SrZn2F6 (No. 12); PBEsol; elastic Debye temperature: 317.1 K
ordered HfSiTe0.5Se0.5 (No. 99); LDA; density of states within about 0.2 eV of the Fermi level: 0.093 states/eV per atom
Cs3RbTeHI (No. 107); PBEsol+D3(BJ); volume: 40.7 Å³ per atom
ordered CdS0.25Se0.25Te0.5 (No. 111); PBE0; theoretical smallest direct gap: 1.848 eV
MnNi2 (C2/m); r²SCAN (remark: not the ground state); mean distance from the Ni site to its 12 nearest neighbours: 2.537 Å
ordered Cs0.25Rb0.75I2 (No. 8); PET-OMAD-S (machine-learned potential); bulk modulus: 8 GPa
Rh2CuV (No. 225); r2SCAN-L; mean Fermi velocity: 2.587 10⁵ m/s
AgInTeSe (No. 1); PBEsol; bulk modulus: 65 GPa
SrNiSnN (No. 129); r2SCAN+rVV10; volume: 18.2 Å³ per atom
MgCd3HgO5 (P1); PBEsol; volume: 15.4 Å³ per atom
ordered CuGe2Sb2.5As0.5 (No. 8); PBEsol; bulk modulus: 59 GPa
AgSbS (C2/m); r²SCAN; mean distance from the S site to its 5 nearest neighbours: 2.756 Å